First-principles data

Formula & Space group & Case & Functional & Remark & Result \\
\hline
orthorhombic Pca21 HfO₂ in which Ce occupies 12.5% of the cation sites as a cluster of neighbouring dopants & - & σ = 0, Hf₂₈Ce₄O₆₄ supercell & HSE06 & not checked against measurements & a lattice parameter 5.283 Å; unit-cell dimension along the b axis 5.086 Å; c-axis length 5.117 Å \\
amorphous In-Ga-O with In:Ga = 1:2 & - & O atom (bonded to 1 In and 2 Ga at 1.89 to 2.05 Å), sample 2, generated by quenching, no defect introduced & HSE06 on r2SCAN geometries & such values missed their lab check; a learned potential made the glass & ¹⁷O quadrupole coupling C_Q (eQV_zz/h) 5.11 MHz \\
SiI₃OCH₃ on Si-terminated NbSi₂(101̄2) & - & - & rev-vdW-DF2 & this method missed its lab check & surface binding energy of the adsorbate, Eb (negative if bound) -0.82 eV; ΔEf (references: CH₄(g), H₂O(g), SiH₄(g), HI(g), H₂(g)) -2.58 eV \\
rutile GeO2 & P42/mnm & Al on Ge's site, in its lowest form at each charge & r²SCAN & not checked against measurements & V_rel (q = -1, EF = VBM) -0.1 Å3; defect relaxation volume in charge state -1 at EF = E_CBM -8.4 Å3; rate of change of the formation energy with equibiaxial tensile strain in (001), charge -1, Fermi level at the top of the valence band -3 meV/%; formation energy change per unit tensile strain under [100] uniaxial stress, q = -1, EF at the valence band maximum -1 meV/% \\
Cu & Fm3̄m & (111) intrinsic stacking fault, biaxially stretched by 2% in the plane & LDA on r2SCAN geometries & not checked against measurements & planar fault energy 59.1 mJ/m² \\
AlHMe2 adsorbed on bare TiN(100) & - & coverage 0.86 × 10¹⁴ cm⁻², molecular state & vdW-DF2 & - & shortest Al(adsorbate)-N(surface) bond length 1.96 Å \\
amorphous Si3N4 with 4.3 NH2 and 4.3 NH per nm² & - & reaction N-H* + Ru(tmm)(CO)3 → N-Ru(CO)3(tmm·H)* (Ru(tmm)(CO)3 = tricarbonyl(trimethylenemethane)ruthenium) at a full inhibitor layer of butyltrihydroxysilane (bound by Si(nBu)(OH)3 + NH2* → SiC4H11O3* + NH3; 3.4 per nm²), 1.16 nm² cell, gas at 10 Pa & transition-state theory on optB88-vdW//r2SCAN+rVV10 & not checked against measurements; from a constrained structure, not a true saddle; its edge-sharing tetrahedra may be unusually reactive; one patch of a glass that a learned potential made; the final products' energy is unknown; the slab has a lower form; with estimated vibrations & log10 of the net turnover frequency in s⁻¹ at 150 °C, neglecting competing reactions -45.9; log10 of the net turnover frequency in s⁻¹ at 250 °C, neglecting competing reactions -37.2; log10 of the net turnover frequency in s⁻¹ at 350 °C, neglecting competing reactions -31.3 \\
monoclinic ZrO2 & P21/c & In on Zr's site, charge -1, no free-carrier scattering, 1e20 defects/cm³ & HSE06 (partly with r2SCAN force constants) + T-matrix and Boltzmann transport & the same calculation in r2SCAN missed its lab check on dopants that give free carriers; the defect's scattering is probably a little low; the host's anharmonic force constants fit less well than usual & avg. phonon-defect scattering rate (ΔIFC only, f = 1.5 THz) 0.72 ns⁻¹; avg. phonon-defect scattering rate (ΔIFC only, f = 2 THz) 2.3 ns⁻¹; avg. phonon-defect scattering rate (ΔIFC only, f = 3 THz) 15 ns⁻¹; avg. phonon-defect scattering rate (ΔIFC only, f = 4 THz) 34 ns⁻¹; avg. phonon-defect scattering rate (ΔIFC only, f = 6 THz) 34 ns⁻¹; avg. phonon-defect scattering rate (ΔIFC only, f = 8 THz) 52 ns⁻¹ \\
one Bi atom on free-standing pristine monolayer 1H-WSe2 & - & - & RPBE on r2SCAN+rVV10 geometries & the same calculation in r2SCAN+rVV10 missed its lab check & depth of the deepest binding site below the free-atom energy (positive if bound) -0.06 eV; ΔETS for atom permeation, referenced to the gas-phase atom 7.15 eV \\
gaseous InF3(NHMe2) & - & - & PBE0-D3(BJ) & - & permanent dipole moment 6.42 D; HOMO level -9.40 eV; computed ΔE_HOMO-LUMO 7.74 eV; ZPE 265.3 kJ/mol; S⦵(298 K) 429 J/(mol K); harmonic frequency of the mode with the highest IR intensity 591 1/cm \\
thermal ALD of TaN on N-terminated ε-TaN(10-11) from TaF5, then (CH3)2NNH2 & - & doses: 10 Pa for 2 s then 100 Pa for 10 s, with 5 s purges & a mean-field microkinetic model on r2SCAN+rVV10//rev-vdW-DF2 (worse than guessing on published processes) & this model missed its lab check; the model lacks some of a nitride's states, so a lack of growth may be false; no growth of TaN, with solid TaC favoured; that may be false, as this functional puts deposition too far uphill & net per-cycle N growth at 100 °C 0.00 atoms/nm²; net per-cycle Ta growth at 100 °C 0.00 atoms/nm² \\
amorphous-phase Ga₂O₃ & - & O atom (bonded to 3 Ga; 2.31 Å from the defect) at an O vacancy holding one H (charge -1; as H on metal; the missing O was bonded to 4 Ga; nearest metals Ga at 1.9 Å, Ga at 2.1 Å, Ga at 2.2 Å, Ga at 2.3 Å and Ga at 3.2 Å) & r²SCAN & not checked against measurements; a learned potential made the glass; metals trap two of the electrons, and in HSE06 such forms are almost never as stable as charge +1; without the cell's charged background, about 0.2 eV higher per unit of positive charge; with the core hole its sign may differ & initial-state O 1s core-level binding energy shift relative to the O average in the defect-free film -0.11 eV; change in the atom's initial-state O 1s binding energy on introducing the defect 0.64 eV \\
non-crystalline HfO₂ with 6.7 surface OH groups per square nanometer & - & reaction [C6H13S]* + HfCp(NMe2)3 → NMe2* + [C6H13S]Hf(C5H5)(NMe2)2 (HfCp(NMe2)3 = (cyclopentadienyl)tris(dimethylamido)hafnium) at a full inhibitor layer of hexanethiol (bound by HexSH + OH* → C6H13S* + H2O; 4.2 per nm²), less one molecule per cell,, 10 Pa gas pressure, 1.19 nm² cell & transition-state theory on ωB97M-V//r2SCAN+rVV10 & not checked against measurements; from a constrained structure, not a true saddle; one patch of a glass that a learned potential made; with estimated vibrations & log10 of the net turnover frequency in s⁻¹ at 150 °C, neglecting competing reactions -11.5; log10 of the net turnover frequency in s⁻¹ at 250 °C, neglecting competing reactions -10.7; log10 of the net turnover frequency in s⁻¹ at 350 °C, neglecting competing reactions -10.1 \\
a-InGaZnO (In:Ga:Zn = 3:1:1) & - & O atom (bonded to 1 In, 1 Ga and 1 Zn; to 2 In, 1 Ga and 1 Zn without the defect; 2.15 Å from the defect) at an O vacancy (charge +2; the missing O was bonded to 2 In, 1 Ga and 1 Zn; nearest metals Zn at 2.1 Å, In at 2.5 Å, In at 2.5 Å, Ga at 2.7 Å and In at 3.5 Å) & LAK on r2SCAN geometries & such values missed their lab check; a learned potential made the glass; includes a lasting rearrangement of the glass & ¹⁷O quadrupole coupling C_Q (eQV_zz/h) 4.56 MHz \\
gas-phase ion-pair formation e⁻ + ZnCl(dmp) → Zn(dmp)⁺ + Cl⁻ + e⁻ & - & dmp: 3-dimethylaminopropyl & ωB97M-V//ωB97X-D3(BJ) & not checked against measurements & Eth (thermochemical, 0 K) 7.00 eV \\
C15b ZrCu₅ & - & DFT-r2SCAN optimised crystal structure & HSE06 + Boltzmann transport with a constant mean free path & not checked against measurements & orbital contribution to the transverse MR ratio (3-axis avg., B·λ = 100 T·nm) 0.87 %; orbital contribution to the transverse MR ratio (3-axis avg., B·λ = 1000 T·nm) 30 %; orbital LMR at B × MFP = 100 T nm (mean of three axes) 0.61 %; orbital LMR at B × MFP = 1000 T nm (mean of three axes) 15 % \\